First-principles data

Within DFT (PBEsol), Mn2CoNi [P4/mmm] is found to have a ΔEf of 0.04 eV atom⁻¹. NiAs-type NiBi was studied in AM05 (remark: without LO-TO splitting), where its top zone-centre optical mode equals 206 1/cm. Ru2N [R-3m] was studied in rSCAN, where its calculated VBM–CBM gap equals 0.00 eV. Pb2Bi2Te5 [Cm] was studied in GW (G0W0 from PBE) (remark: doubtful: the step to a band edge, which was taken from another method's bands, may not hold here), where its calculated VBM–CBM gap equals 0.45 eV.